Task: estimate the r²SCAN result for InCu₃O₂ (R3̄m) (at 15 gigapascals).
Answer: calculated band gap 0.00 eV